{"formula": "orthorhombic indium(I) iodide", "sg": "Cmcm", "case": "under 3 GPa pressure", "xc": "PBEsol", "first-shell I bond distance (max.) [angstrom]": 3.280, "volume change [%]": -9.959}